Simulation summary

gas-phase reaction InMe2Cl + HF → InMe2F + HCl by CCSD(T)//PBE0-D3(BJ) (remark: not checked against measurements) -> reaction enthalpy at 298 K 50.6 kJ/mol